First-principles data

| Compound | Symmetry | System | experimental value | Functional | Result |
|---|---|---|---|---|---|
| BAlN2 | P-6m2 | - | - | PBEsol | min. optical phonon freq. at Γ (imag. as negative) -670.4 cm^-1 |
| alpha-GeTe | - | under biaxial strain of +0.75% in the (0001) plane | unstrained GeTe (rhombohedral, R3m): a = 4.164, c = 10.69 Å (298 K, hexagonal axes); unstrained GeTe (rhombohedral, low-temperature, R3m): density 6.29 g/cm³ (x-ray density) | PBEsol | cell length a 4.194 Å; lattice constant c 10.40 Å; ρ_calc 6.293 g/cm³; mean nearest-neighbour distance 2.841 Å; minimum first-shell distance around Ge 2.841 Å; largest Ge–ligand distance in the first coordination shell 3.130 Å |
| InGaB2N4 | P3m1 | - | - | PBE | hole eff. mass (directional harmonic avg.) 0.700 m_e |
| Ga2Ge2Se2S3 | P3m1, trigonal | - | - | rev-vdW-DF2 | mean atomic volume 20 Å³ per atom |